First-principles data

With r2SCAN+rVV10, we obtain for single Cu atom on freestanding pristine monolayer 1H-MoTe2 (remark: not checked against measurements) a permeation barrier across the sheet, referenced to the lowest-energy site of 0.97 eV.
Calculations on single Re atom on freestanding pristine monolayer 1H-MoS2 with RPBE on r2SCAN+rVV10 geometries (remark: not checked against measurements; the top is a crossing of two electronic states; assumes that the spin changes freely; a lower state that displaces an atom of the sheet isn't counted) yield a permeation barrier across the sheet, referenced to the lowest-energy site of 2.71 eV.
Calculations on individual Y atom on a free-standing 1H-WS2 membrane with a single-atom W vacancy with RPBE on r2SCAN+rVV10 geometries (remark: not checked against measurements; leaving the opening costs more) yield a permeation barrier across the sheet, referenced to the lowest-energy site of 3.38 eV.
Calculations on one Mo atom on free-standing monolayer 1H-MoSe2 with one Mo vacancy with r2SCAN+rVV10 (remark: not checked against measurements; leaving the opening costs more) yield a permeation barrier across the sheet, referenced to the lowest-energy site of 7.68 eV.
Calculations on Cu single atom + V_S(top) in free-standing GaS monolayer with HSE06+rVV10 on r2SCAN+rVV10 geometries (remark: not checked against measurements; leaving the opening costs more) yield a permeation barrier across the sheet, referenced to the lowest-energy site of 1.74 eV.
Calculations on single W atom on freestanding pristine monolayer 1H-MoSe2 with HSE06+rVV10 on r2SCAN+rVV10 geometries (remark: not checked against measurements; the top is a crossing of two electronic states; assumes that the spin changes freely; a lower state that displaces an atom of the sheet isn't counted) yield a permeation barrier across the sheet, referenced to the lowest-energy site of 1.69 eV.
With r2SCAN+rVV10, we obtain for one aluminum atom on free-standing graphene with a double vacancy whose 4 edge atoms are replaced by oxygen (remark: not checked against measurements) a permeation barrier across the sheet, referenced to the lowest-energy site of 1.61 eV.
With HSE06+rVV10 on r2SCAN+rVV10 geometries, we obtain for one W atom on free-standing monolayer 1H-WSe2 with a vacancy of one W and three of its Se neighbours (cut from the upper face) (remark: not checked against measurements; leaving the opening costs more) a permeation barrier across the sheet, referenced to the lowest-energy site of 1.45 eV.